First-principles data

crystal  space group  method  mean atomic volume [Å^3/atom]
BaLaMnF7  P-1, triclinic  r2SCAN+U  15.8
Sr2Gd2O5  Pbam  r2SCAN  16.0